Simulation summary

| Compound | Case | Theory | Remark | Increase in Gibbs energy at 25 °C across the pair of points setting the barrier in ωB97M-V [kJ/mol] |
|---|---|---|---|---|
| HF/H<sub>3</sub>PO<sub>4</sub>-induced Si–O scission in Si(OSiH<sub>3</sub>)(OH)<sub>2</sub>-OSiH<sub>3</sub> (a cluster mimicking SiO<sub>2</sub>) in aqueous medium | associative mechanism, 3 additional explicit waters, preformed etchant complex at 1 mol/L | B3LYP-D4/C-PCM | this method missed its lab check | 60.4 |
| aqueous cleavage of the Si-O bond of Si(OH)3-OAs(OH)2 (a cluster model of arsenic-doped oxide) by acid hydrolysis with H3O⁺ | extra explicit waters: 3, etchant: 1 M, mechanism: associative | B3LYP-D4/C-PCM | this method missed its lab check; probably too high, as the hydronium must stay beside the bond | 78.0 |
| aqueous cleavage of the Si-O bond of SiH(SiH3)2-OH (a cluster model of silicon) by HF2⁻ | extra explicit waters: 3, etchant: 1 M, mechanism: associative | B3LYP-D4/C-PCM | this method missed its lab check | 61.4 |
| breaking of the Si-N bond by H<sub>2</sub>PO<sub>4</sub>⁻(aq) in SiN_x modeled as the cluster Si(OH)<sub>3</sub>-NH<sub>2</sub> | extra explicit waters: 3, etchant: 1 M, mechanism: associative | B3LYP-D4/C-PCM | this method missed its lab check; ωB97M-V's Si-N barriers are far below those from measured etch rates | 22.2 |